Calculated properties

When ZnCP2 (space group I-42d) is calculated with HSE06, the ρ is 2.326 g/cm3, the nearest-neighbor distance averaged over all atoms is 1.819 Å, the cell length a is 11.20 Å, the c-axis lattice parameter is 6.350 Å and the average nearest-neighbor distance for phosphorus atoms is 1.623 Å. When a neutral Cu-on-Ga antisite in LaCu3Ga4 (space group P4/mmm) (32-atom cell, from the pure elements) is calculated with SevenNet-l3i5 (machine-learned potential), the E_f is 0.8 eV. We ran TASK on GdRbTe4 (space group P4/nbm) and found that its highest spin magnetic moment among all atomic sites is 6.800 Bohr magnetons. When a thin film exposing the (110) face of Al5Cu4Rh (about 9 Å thick ({310} on the underlying cubic axes)) is calculated with WC, the average DOS within approximately ±0.2 eV of the Fermi level is 0.335 states/eV per atom. We ran r2SCAN on Sn2AuPdLa(100) surface (space group P4/nmm) (6.9 Å film) and found that its average DOS within approximately ±0.2 eV of the Fermi level is 0.725 states/eV per atom. We ran r2SCAN+rVV10 on W substituting for Sn in rock-salt SnSe (space group Fm-3m) (1 in 16) (remark: doubtful: the moment doesn't fit the electron count, so bands are partly filled on this k-mesh) and found that its net μ_spin per cell is 3.185 Bohr magnetons and its highest spin magnetic moment among all atomic sites is 2.047 Bohr magnetons. We ran PBEsol on a neutral ruthenium interstitial in Al3RuNb8C4 (space group Imm2) (32-atom cell, from the pure elements) and found that its E_f is 0.4 eV. When a neutral vacancy on the tungsten sublattice (next to 4 Se and 2 Te) in W2Ta2Se7Te (space group Pm) (24-atom cell) is calculated with r2SCAN+rVV10, the average DOS within approximately ±0.4 eV of the Fermi level is 0.353 states/eV per atom. We ran r2SCAN on Sc4S5Se(010) surface (space group C2/m) (5.5 Å film) and found that its ionization potential is 5.4 eV. When Y4Si5Ge (space group C2/m) is calculated with PET-OMAD-S (machine-learned potential), the K0 is 83 GPa. We ran r2SCAN+SOC on Hg substituting for Zn (next to 8 Hf, 1 Pt and 5 Zn) in Hf5PtZn4 (space group P4/mmm) (1 in 16) (remark: doubtful: it includes the strain energy of another functional's geometry) and found that its ΔE_sub is 0.4 eV. We ran r2SCAN on a neutral vacancy on the selenium sublattice (6-fold site) in La2Se3 (space group P2_1/m) (30-atom cell) and found that its average outward breathing displacement of the defect's nearest neighbours is -0.514 Å and its maximum displacement of a host atom from its unrelaxed position is 3.025 Å. When a neutral vacancy on the copper sublattice in Cu2MgGeSe4 (space group I-42m) (32-atom cell) is calculated with AM05, the computed widest DOS gap near the Fermi level EF is 0.362 eV and the computed highest occupied to lowest unoccupied eigenvalue gap is 0.000 eV. When Be2MgP2(11-20) surface (space group P-3m1) (10.9 Å film) is calculated with HSE06, the surface energy γ is 0.9 J/m2. When phosphorus incorporated on the oxygen sublattice (next to 1 Al) in Al2Ca3O6 (space group I4/mmm) (1 in 30) is calculated with r2SCAN+D3(BJ)-ATM, the net μ_spin per cell is 1 Bohr magnetons and the highest spin magnetic moment among all atomic sites is 0.396 Bohr magnetons. We ran r2SCAN on neutral sulfur on the copper site in CuCsS (space group Cmcm) (36-atom cell) and found that its maximum displacement of a host atom from its unrelaxed position is 0.366 Å.